cyclo[C(C(CH₂)₂)CCHC(CH₃)CHCH]* → cyclo[C(C(CH)(CH₂))CCHC(CH₃)CHCH]* + H* on Ru(101̄5)
functional: rev-vdW-DF2
remark: this method missed its lab check
Ea from the adsorbed reactant: 0.45 eV

MoN* dissociation to Mo* and N* on the Mo(111) surface
functional: optB88-vdW//rev-vdW-DF2
remark: the same calculation in rev-vdW-DF2 missed its lab check
Ea from the adsorbed reactant: 0.78 eV